{"formula": "zinc-blende GaAs", "sg": "F-43m", "case": "Mn on Ga's site", "xc": "r2SCAN", "distance from the Mn atom to its nearest neighbour, As (charge 0) [Å]": 2.46, "displacement of the Mn atom from the lattice site (charge 0) [Å]": 0.06, "distance from the Mn atom to its nearest neighbour, As (charge -1) [Å]": 2.47, "displacement of the Mn atom from the lattice site (charge -1) [Å]": 0.06}